{"formula": "SrLaCu2O5", "sg": "P4/mmm", "xc": "r2SCAN", "mean spins with what they induce (Cu) [μB]": 1.03}